DFT results

- Al$_{10}$Co$_2$NiTi in I4/mmm: EAM (force field) (remark: doubtful: it relaxed to a cell whose proportions differ from the given one's by over 8%) G$_{VRH}$ 23.33 GPa, VRH Young's modulus 64.23 GPa, highest zone-center phonon frequency of the computed cell 331.1 cm^-1, ν (Hill average) 0.377, aggregate compressional wave velocity V$_P$ 5.798 km/s, shear sound speed (polycrystalline) 2.580 km/s
- Ga$_4$In$_3$P$_7$ in R3m: GFN1-xTB (tight binding) G$_{VRH}$ 32.69 GPa, VRH Young's modulus 85.01 GPa, single-crystal elastic constant C11 116.7 GPa, single-crystal elastic constant C12 47.42 GPa, single-crystal elastic constant C13 43.48 GPa, single-crystal elastic constant C33 137.7 GPa
- HfKO$_3$ in C2/m: DFT-PBEsol G$_{VRH}$ 46.97 GPa, VRH Young's modulus 123.3 GPa, ν (Hill average) 0.313, aggregate compressional wave velocity V$_P$ 5.240 km/s, shear sound speed (polycrystalline) 2.735 km/s, elastic-constant Debye temperature T$_D$ 377.6 K
- AgCu$_2$Pd$_3$Ta$_2$ in I4/mmm: MACE-MPA-0 (machine-learned potential) G$_{VRH}$ 52.09 GPa, VRH Young's modulus 140.1 GPa, highest zone-center phonon frequency of the computed cell 201.9 cm^-1, energy of mixing ΔE$_{mix}$ (reference states: TaAg$_2$Cu and TaPd$_2$Cu, both in space group P4/mmm) 5.404 meV atom⁻¹, ν (Hill average) 0.344, aggregate compressional wave velocity V$_P$ 4.217 km/s
- Hf9Ta2NbO3 in P-3m1: SevenNet-l3i5 (machine-learned potential) G$_{VRH}$ 41.79 GPa, VRH Young's modulus 116.1 GPa, highest zone-center phonon frequency of the computed cell 446.7 cm^-1, ν (Hill average) 0.389, aggregate compressional wave velocity V$_P$ 4.140 km/s, shear sound speed (polycrystalline) 1.767 km/s
- Nb3MoN4 in P-6m2: PET-OMat-S (machine-learned potential) G$_{VRH}$ 165.9 GPa, VRH Young's modulus 424.4 GPa, single-crystal elastic constant C11 523.8 GPa, single-crystal elastic constant C12 229.9 GPa, single-crystal elastic constant C13 198.4 GPa, single-crystal elastic constant C33 579.2 GPa
- Cl$_3$K$_2$Tl in Immm: PET-OMAD-S (machine-learned potential) G$_{VRH}$ 8.91 GPa, VRH Young's modulus 23.19 GPa, ν (Hill average) 0.301, aggregate compressional wave velocity V$_P$ 2.994 km/s, shear sound speed (polycrystalline) 1.598 km/s, elastic-constant Debye temperature T$_D$ 169.5 K
- BaCa2P2 in P-3m1: DFT (r2SCAN) G$_{VRH}$ 24.46 GPa, VRH Young's modulus 61.53 GPa, single-crystal elastic constant C11 75.25 GPa, single-crystal elastic constant C12 33.16 GPa, single-crystal elastic constant C13 27.55 GPa, single-crystal elastic constant C33 58.49 GPa
- CaLaAgTe3 in P21/m: PET-OMat-S+D3(BJ) (machine-learned potential) G$_{VRH}$ 23.58 GPa, VRH Young's modulus 59.47 GPa, ν (Hill average) 0.261, aggregate compressional wave velocity V$_P$ 3.441 km/s, shear sound speed (polycrystalline) 1.956 km/s, elastic-constant Debye temperature T$_D$ 208.2 K
- F$_4$Fr$_2$Ni in I4/mmm: PET-MAD-S 1.6 (machine-learned potential) G$_{VRH}$ 6.24 GPa, VRH Young's modulus 17.04 GPa, single-crystal elastic constant C11 23.72 GPa, single-crystal elastic constant C12 18.07 GPa, single-crystal elastic constant C13 17.78 GPa, single-crystal elastic constant C33 41.88 GPa
- HgZnSe2 in I-42d: MACE-MPA-0 (machine-learned potential) G$_{VRH}$ 17.34 GPa, VRH Young's modulus 46.27 GPa, single-crystal elastic constant C11 60.45 GPa, single-crystal elastic constant C12 40.84 GPa, single-crystal elastic constant C13 40.46 GPa, single-crystal elastic constant C33 55.69 GPa
- Ge$_2$HfNi$_4$Si$_2$Zr$_2$ in Immm: PET-OMat-S (machine-learned potential) G$_{VRH}$ 88.24 GPa, VRH Young's modulus 223.1 GPa, highest zone-center phonon frequency of the computed cell 393.9 cm^-1, energy of mixing ΔE$_{mix}$ (reference states: Zr$_3$Ni$_4$Ge$_2$Si$_2$ and Hf$_3$Ni$_4$Ge$_2$Si$_2$, both in space group Immm) 13.27 meV atom⁻¹, ν (Hill average) 0.264, aggregate compressional wave velocity V$_P$ 5.793 km/s
- Ga$_4$In$_2$S$_3$Se$_2$Te in Cm: PET-OMat-S+D3(BJ) (machine-learned potential) G$_{VRH}$ 14.65 GPa, VRH Young's modulus 36.19 GPa, highest zone-center phonon frequency of the computed cell 320.0 cm^-1, energy of mixing ΔE$_{mix}$ (reference states: InGa$_2$Te$_2$Se and InGa$_2$S$_2$Se, both in space group Cm) 8.926 meV atom⁻¹, ν (Hill average) 0.235
- AlCuNiTi in F-43m: PET-OMat-S (machine-learned potential) G$_{VRH}$ 58.52 GPa, VRH Young's modulus 155.0 GPa, single-crystal elastic constant C11 186.0 GPa, single-crystal elastic constant C12 127.8 GPa, single-crystal elastic constant C44 93.12 GPa, ν (Hill average) 0.325
- CdNaRbSe$_2$ in Cccm: DFT (r2SCAN) G$_{VRH}$ 7.35 GPa, VRH Young's modulus 19.49 GPa, ν (Hill average) 0.325, aggregate compressional wave velocity V$_P$ 2.616 km/s, shear sound speed (polycrystalline) 1.331 km/s, elastic-constant Debye temperature T$_D$ 142.4 K
- S$_3$SeZr$_4$ in I4mm: MACE-MPA-0 (machine-learned potential) G$_{VRH}$ 50.59 GPa, VRH Young's modulus 127.8 GPa, highest zone-center phonon frequency of the computed cell 257.5 cm^-1, energy of mixing ΔE$_{mix}$ (reference states: ZrS and ZrSe, both in space group P4/nmm) 19.49 meV atom⁻¹, ν (Hill average) 0.264, aggregate compressional wave velocity V$_P$ 5.164 km/s
- AtIPb in Cm: rVV10 G$_{VRH}$ 7.09 GPa, VRH Young's modulus 18.66 GPa, highest zone-center phonon frequency of the computed cell 114.2 cm^-1, energy of mixing ΔE$_{mix}$ (reference states: PbAt$_2$ and PbI$_2$, both in space group P63mc) 0.551 meV atom⁻¹, ν (Hill average) 0.316, directionally averaged hole effective mass (harmonic mean) 0.500 m_0
- H$_2$PdRb$_2$ in I4/mmm: DFT (r2SCAN) G$_{VRH}$ 8.31 GPa, VRH Young's modulus 21.40 GPa, single-crystal elastic constant C11 30.42 GPa, single-crystal elastic constant C12 13.79 GPa, single-crystal elastic constant C13 6.82 GPa, single-crystal elastic constant C33 34.90 GPa
- wolframite-type GaO$_4$Ta in P2/c: SevenNet-0 (machine-learned potential) G$_{VRH}$ 76.33 GPa, VRH Young's modulus 201.3 GPa, ν (Hill average) 0.319
- Co4Pd3 in P3m1: MACE-MPA-0 (machine-learned potential) G$_{VRH}$ 74.39 GPa, VRH Young's modulus 195.3 GPa, single-crystal elastic constant C11 285.3 GPa, single-crystal elastic constant C12 138.5 GPa, single-crystal elastic constant C13 98.16 GPa, single-crystal elastic constant C33 325.3 GPa
- CuIrZr in Cmcm: MACE-MPA-0 (machine-learned potential) G$_{VRH}$ 61.72 GPa, VRH Young's modulus 164.5 GPa, ν (Hill average) 0.333, aggregate compressional wave velocity V$_P$ 4.643 km/s, shear sound speed (polycrystalline) 2.323 km/s, elastic-constant Debye temperature T$_D$ 303.0 K
- Ge$_5$Y$_2$ in Pmmn: PET-OMat-S (machine-learned potential) G$_{VRH}$ 38.61 GPa, VRH Young's modulus 98.43 GPa, ν (Hill average) 0.275, aggregate compressional wave velocity V$_P$ 4.533 km/s, shear sound speed (polycrystalline) 2.527 km/s, elastic-constant Debye temperature T$_D$ 302.6 K
- In$_2$N$_3$Y in Immm: DFT (r2SCAN) G$_{VRH}$ 100.4 GPa, VRH Young's modulus 252.8 GPa, ν (Hill average) 0.260, aggregate compressional wave velocity V$_P$ 6.431 km/s, shear sound speed (polycrystalline) 3.665 km/s, elastic-constant Debye temperature T$_D$ 511.1 K
- FeCo5Pd in R3m: EAM (force field) G$_{VRH}$ 54.53 GPa, VRH Young's modulus 147.6 GPa, single-crystal elastic constant C11 263.6 GPa, single-crystal elastic constant C12 127.8 GPa, single-crystal elastic constant C13 108.0 GPa, single-crystal elastic constant C33 295.0 GPa
- Sr2LaTe3 in P-3m1: PET-MAD-S 1.6 (machine-learned potential) G$_{VRH}$ 16.76 GPa, VRH Young's modulus 43.82 GPa, single-crystal elastic constant C11 60.23 GPa, single-crystal elastic constant C12 21.39 GPa, single-crystal elastic constant C13 31.89 GPa, single-crystal elastic constant C33 50.96 GPa
- Cd4S3Se in Pmmm: DFT (r2SCAN) G$_{VRH}$ 37.46 GPa, VRH Young's modulus 97.17 GPa, ν (Hill average) 0.297, aggregate compressional wave velocity V$_P$ 4.585 km/s, shear sound speed (polycrystalline) 2.464 km/s, elastic-constant Debye temperature T$_D$ 296.8 K
- Pb$_5$Se$_4$Te in I4/mmm: DFT-PBEsol G$_{VRH}$ 29.01 GPa, VRH Young's modulus 73.21 GPa, single-crystal elastic constant C11 88.72 GPa, single-crystal elastic constant C12 54.92 GPa, single-crystal elastic constant C13 9.89 GPa, single-crystal elastic constant C33 134.4 GPa
- CoCu$_9$Sb$_2$ in P-3m1: MACE-MPA-0 (machine-learned potential) G$_{VRH}$ 25.01 GPa, VRH Young's modulus 69.55 GPa, highest zone-center phonon frequency of the computed cell 207.9 cm^-1, energy of mixing ΔE$_{mix}$ (reference states: Cu$_3$Sb and Cu$_3$Co, both in space group Pm-3m) 32.67 meV atom⁻¹, ν (Hill average) 0.390, aggregate compressional wave velocity V$_P$ 3.987 km/s
- Pt$_5$S$_4$ in P2$_1$/c: PET-MAD-S 1.6 (machine-learned potential) G$_{VRH}$ 65.23 GPa, VRH Young's modulus 171.4 GPa, highest zone-center phonon frequency of the computed cell 380.4 cm^-1, ν (Hill average) 0.314, aggregate compressional wave velocity V$_P$ 4.464 km/s, shear sound speed (polycrystalline) 2.326 km/s
- V4Al5 in I4/mmm: PET-OMat-S (machine-learned potential) G$_{VRH}$ 55.60 GPa, VRH Young's modulus 145.9 GPa, single-crystal elastic constant C11 230.9 GPa, single-crystal elastic constant C12 55.68 GPa, single-crystal elastic constant C13 104.3 GPa, single-crystal elastic constant C33 175.5 GPa
- NiPd$_5$Si$_3$ in Amm2: DFT-PBEsol (remark: doubtful) G$_{VRH}$ 45.21 GPa, VRH Young's modulus 126.0 GPa, ν (Hill average) 0.394, aggregate compressional wave velocity V$_P$ 5.279 km/s, shear sound speed (polycrystalline) 2.210 km/s, elastic-constant Debye temperature T$_D$ 312.9 K
- F$_6$GaNaSr in P312: SevenNet-0 (machine-learned potential) G$_{VRH}$ 23.89 GPa, VRH Young's modulus 62.37 GPa, single-crystal elastic constant C11 85.89 GPa, single-crystal elastic constant C12 41.46 GPa, single-crystal elastic constant C13 40.70 GPa, single-crystal elastic constant C33 67.20 GPa